Simulation summary

zero-bias junction of FE ZrO₂(111) (Pca2_1) with N-terminated WN(0001) on both sides, 6 cation planes thick, NiAs-type WN strained to fit the film, abrupt single-domain model, polarization counted from cubic fluorite, at the interface that the polarization points toward by r²SCAN+rVV10 (remark: not checked against measurements; an electrode reconstructed; the film reconstructed here) => number of contacts per unit area between film O and electrode N atoms 4.4 per nm², minimum distance between O in the film and N in the electrode 1.36 Å, mean interfacial bond length between film O and electrode N 1.36 Å, number of contacts per unit area between film Zr and electrode N atoms 10.9 per nm², minimum distance between Zr in the film and N in the electrode 2.32 Å, mean interfacial bond length between film Zr and electrode N 2.45 Å
a shorted capacitor of polar (Pca21) Hf0.5Zr0.5O2 (001) between N-ended MoN(0001) electrodes, 8 cation planes thick, ordered alloy, NiAs-type MoN strained to fit the film, abrupt single-domain model, polarization counted from cubic fluorite, at the interface that the polarization points toward by r²SCAN+rVV10 (remark: not checked against measurements; the electrode is strained by up to 8.1%; an electrode reconstructed) => number of contacts per unit area between film O and electrode N atoms 3.8 per nm², minimum distance between O in the film and N in the electrode 1.40 Å, mean interfacial bond length between film O and electrode N 1.40 Å, number of contacts per unit area between film Zr and electrode N atoms 7.6 per nm², minimum distance between Zr in the film and N in the electrode 2.16 Å, mean interfacial bond length between film Zr and electrode N 2.48 Å